When the gas-phase reaction InCl2(Me-amd) → InCl2 + Me-amd (Me-amd: N,N'-dimethylacetamidinato) is calculated with a collision-limit estimate on PBE0-D3(BJ) (remark: not checked against measurements), the upper limit of log10 k∞ (k∞ in s⁻¹) at 200 °C is -16.4, the upper limit of log10 k∞ (k∞ in s⁻¹) at 300 °C is -10.1 and the upper limit of log10 k∞ (k∞ in s⁻¹) at 400 °C is -5.7.